DFT results

- Ca2CuO3 [Immm], P substituting for Cu, 1 in 5: DFT-LDA density of electronic states g(E) within roughly 0.4 eV on either side of the Fermi level 0.126 states/eV per atom